harmonic transition-state theory on RPBE//rev-vdW-DF2 gives the elementary step Ru(C2H5)(CO)2* + * → Ru(CO)2* + C2H5* on Ru(0001) a log₁₀ of the forward rate constant kf (s⁻¹) at 200 °C of 3.3, a log₁₀ of the forward rate constant kf (s⁻¹) at 300 °C of 5.1, a log₁₀ of the forward rate constant kf (s⁻¹) at 400 °C of 6.4 and a common logarithm of the rate constant of the back reaction in s⁻¹ per site, at 300 °C and unit coverages of 9.9.

ωB97M-V//r2SCAN+rVV10 gives TaCl5 on Ge(100)-(2×1) with each dimer atom capped by a single Cl (molecularly adsorbed at 0.78 per nm²) (remark: not checked against measurements) an electronic adsorption energy ΔE_ads, exothermic negative of -0.48 eV.